monoclinic ordered MgS$_{0.8}$Se$_{0.2}$ in C2/m; HSE; ΔH$_f$ -1.55 eV per atom